Within r2SCAN+rVV10, C4H14Na2O9S4 [Pc] is found to have a mean Na Bader volume of 8.3 Å3, a mean H Bader volume of 4.3 Å3, a mean C Bader volume of 8.9 Å3, a mean O Bader volume of 17.7 Å3 and a mean S Bader volume of 15.9 Å3.

Sn<sub>2</sub>GeTe<sub>3</sub> [P-3m1] was studied in r2SCAN+rVV10, where its mean Sn Bader volume equals 25.3 Å3, its mean Ge Bader volume equals 20.9 Å3 and its mean Te Bader volume equals 35.6 Å3.